First-principles data

At the HSE06 (relaxed in HSE06) level, V_OH defect (one H inside an O vacancy) in a-In-Ga-Zn-O with In:Ga:Zn = 3:1:1 (20 electron-trapping sites sampled, Fermi level at the CBM) (remark: a learned potential made the glass; not checked against measurements) shows a sites stable in the +1 charge state, as a share of all sites of 100 %.